DFT results

compound & symmetry & case & theory & remark & change in the rigid work of separation per Mn atom (from the pure crystal's) [eV] & peak traction (in rigid separation) [GPa] & relative change in the peak traction (from the pure crystal's) [%] \\
\hline
Ir & Fm-3m & cleavage through a sheet of Mn on Ir sites in the (111) plane, 3.91 Mn per nm² or 1 per 4 primitive cells of the plane, neutral cell, cut between atomic planes 2.22 Å apart & r2SCAN meta-GGA & not checked against measurements & -0.04 & 40.4 & -4.8 \\